{"compound": "free-standing (110) slab of tetragonal (P42/nmc) Hf0.5Zr0.5O2 with 2 cation layers", "system": "indexed on a 3.6 × 3.6 × 5.2 Å cell, Hf and Zr in alternate planes, bare, held to its symmetry", "method": "one-shot HSE06 on r2SCAN+rVV10 orbitals and geometries", "remark": "not checked against measurements; keeps its phase only while its symmetry is held; the k-mesh can miss a band edge", "E_vac − E_CBM(bulk) averaged over both faces [eV]": 3.42}
{"compound": "polar o-phase (Pca21) ZrO2 (101) film with 8 layers of metal ions and vacuum on both sides", "system": "polar axis c, at -3% biaxial strain, with 1 × (OH⁻ added on the positive face and H⁺ added on the negative face) per 35 Å² cell", "method": "HSE06 on r2SCAN+rVV10 geometries", "remark": "not checked against measurements; sensitive to the arrangement of H; the k-mesh can miss a band edge", "bulk-referenced electron affinity (positive polarization face) [eV]": 1.52, "electron affinity from the bulk CBM at the negative polar surface [eV]": 1.54}
{"compound": "anatase TiO2 (100) (bulk I41/amd, free-standing slab, 8 cation layers)", "system": "2×1 cell, with 4 × (O replaced by 2 F) on each face per 72 Å² cell", "method": "one-shot HSE06 on r2SCAN+rVV10 orbitals and geometries", "remark": "not checked against measurements; one-shot gaps come out too wide in this compound; the k-mesh can miss a band edge", "electron affinity averaged over both surfaces [eV]": 6.15, "calculated bandgap energy (counting any surface states) [eV]": 4.2}
{"compound": "free-standing α-Al2O3(01-12) slab (corundum, R-3c) with 14 cation layers", "system": "indexed on a 4.8 × 4.8 × 13.0 Å cell, bare", "method": "one-shot HSE06 on r2SCAN+rVV10 orbitals and geometries", "remark": "not checked against measurements; the k-mesh can miss a band edge", "E_vac − E_CBM(bulk) averaged over both faces [eV]": -0.01}
{"compound": "a free-standing (111) film of 6 cation layers cut from monoclinic (P21/c) HfO2", "system": "bare", "method": "r2SCAN+rVV10", "remark": "not checked against measurements; the k-mesh can miss a band edge", "E_vac − E_CBM(bulk) averaged over both faces [eV]": 2.83}